Simulation summary

When one Se atom on a free-standing trigonal-prismatic (1H) WS₂ monolayer with one missing S in each face at the closest possible spacing is calculated with rev-vdW-DF2 on r²SCAN+rVV10 geometries (remark: r2SCAN+rVV10 missed the one such barrier measured; bonds of the sheet break open; assumes that the spin changes freely; partly strain, at r2SCAN+rVV10's lattice constant), the activation energy for crossing the sheet from the site where it lands is 4.52 eV.
We ran B3LYP-D4/C-PCM on the second transition state in the aqueous cleavage of the Si-C bond of SiF3-CH=CH2 (a cluster model of a low-k film, as made or after a plasma) by HF2⁻ (3 further explicit waters, etchant at 1 mol/L, associative path; at this point: Si-F forms and H transfer) and found that its Si-C bond distance (bond to the leaving group) is 1.877 Å, its imaginary frequency magnitude is 180 1/cm, its length of the forming Si–F bond is 2.260 Å and its angle between the incoming and leaving groups at the reaction center is 179 degrees.
We ran r²SCAN+rVV10 on the reaction YI3* → Y vacancy + YI3(g) at a top Y atom (originally bonded to 3 O and 3 F) on fluorinated Y₂O₃(111) surface of the bixbyite phase at a F coverage of 3.1 nm⁻² (1.94 nm² cell) (remark: not checked against measurements; a state may be metastable) and found that its energy cost of releasing the etch product from the surface into the gas phase is 8.27 eV.
We ran LAK on r²SCAN geometries on a Ga atom (bonded to 5 O at 1.87 to 2.13 Å) in amorphous In-Ga-O with In:Ga = 1:5 (defect-free, quenched sample 3) (remark: such values missed their lab check; a learned potential made the glass) and found that its ⁷¹Ga quadrupole coupling C_Q (eQV_zz/h) is -17.7 MHz.
We ran LC-ωPBE-D3(BJ)/SMD//B3LYP-D4 on the aqueous reaction SiF3(CH=CH2) + H2O → CH2(=CH2) + SiF3(OH) (undissociated molecules at 1 mol/L in pure water, no explicit solvent) (remark: checked against only a few measurements) and found that its free energy of reaction ΔG_r (T = 25 °C) is -87.1 kJ mol⁻¹.
When Si–O bond cleavage in the silicon oxynitride cluster model Si(NH₂)₂(OH)-OSiH₃ by H₃PO₄ together with H₃O⁺ in aqueous solution (3 further explicit waters, etchant at 1 mol/L, its parts already together, associative path) is calculated with PBE0-D3(BJ)/SMD//B3LYP-D4 (remark: this method missed its lab check; probably overstates the barrier, as another protonated group would leave first), the free energy of activation ΔG_act (25 °C, max. rise from reactants or any prior minimum) is 53.2 kJ mol⁻¹ and the common logarithm of the transition-state theory (TST) rate per bond per second with 1 molar pre-associated etchant at 25 °C is 3.5.
We ran r²SCAN+rVV10 on the removal of one surface atom as GeO(g) on Ge(110), with one H on each top Ge atom, after adsorbing 1.5 O per nm² (1.36 nm² cell) (remark: not checked against measurements; an upper bound) and found that its energy of removal at the most favourable site found, using surface ligands where any are needed is 3.73 eV.
We ran r²SCAN with HSE06 band edges on a scandium substitutional on aluminum (ScAl) in monoclinic Al₇BN₈ (space group #8) (an ordered alloy, on the 4b site with 4 N neighbours at a mean 1.90 Å, with the pure elements as reservoirs) (remark: not checked against measurements) and found that its defect formation energy E^f for a mid-gap Fermi level is 0.13 eV and its ground-state defect charge for E_F − E_V = E_g/2 is 0.00 e.